DFT results

Formula	Symmetry	Functional	Result
Hf3ZrO	R-3m	PBEsol	density of states N(E) averaged over approximately E_F ± 0.4 eV 0.754 states/eV per atom
W3Mo4	I4/mmm	r2SCAN	unit cell dimension a 3.157 Å; cell parameter along the c axis 22.12 Å